Simulation summary

A silicon atom occupying a nitrogen lattice site (Si_N) in 2H β-copper(I) thiocyanate was studied in r2SCAN with HSE06 band edges, where its number of unpaired electrons (q = +1) equals 0.00, its number of unpaired electrons (q = 0) equals 1 and its number of unpaired electrons (q = -1) equals 0.00.